{"compound": "Nb2Os3Sn2", "space_group": "R3m", "method": "mBEEF", "formation energy [eV per atom]": -0.2}
{"compound": "H", "space_group": "I4/mmm", "system": "at 2 GPa", "method": "HSE06+D3", "remark": "doubtful: two programs disagree under rVV10", "unit cell dimension a [Å]": 2.816, "unit-cell parameter c [Å]": 3.800, "mean nearest-neighbor separation [Å]": 0.742, "shortest H–neighbor distance in the first coordination shell [Å]": 0.742, "maximum distance from H to its first-shell neighbors [Å]": 0.742, "volume change [%]": -28.60}
{"compound": "Pd3PtIn4", "space_group": "Pm", "method": "r²SCAN", "lowest q = 0 optical phonon frequency ν_opt (minus sign if imaginary) [cm^-1]": 64.42}
{"compound": "CeAu2Al", "space_group": "Fm-3m", "system": "on the lattice of CeAu2In", "method": "PBEsol", "spin polarization near the Fermi level [%]": 51.47, "largest on-site spin moment [Bohr magnetons]": 0.418}
{"compound": "CuGePTe", "space_group": "R3m", "method": "PBEsol", "volume per atom [Å³ per atom]": 23}
{"compound": "LiYS2", "space_group": "I4_1/amd", "method": "r²SCAN", "formation energy [eV per atom]": -2.1}
{"compound": "C3IN", "space_group": "P2_1/m", "system": "at 1.5 GPa", "method": "HSE06+D3", "calculated minimum vertical band gap [eV]": 4.134}
{"compound": "wolframite InNbO4", "method": "PBEsol", "formation energy [eV per atom]": -2.3}